DFT results

Tm<sub>6</sub>YP<sub>3</sub>S<sub>6</sub> (2-1-12) (space group P-31m), against: TiO2 by band alignment in G0W0 (on r2SCAN's bands) (remark: 4f levels left out) -> G0W0 valence band offset (hole barrier) from rutile TiO<sub>2</sub> -2.68 eV, minimum band offset relative to rutile TiO<sub>2</sub> (G0W0) -2.68 eV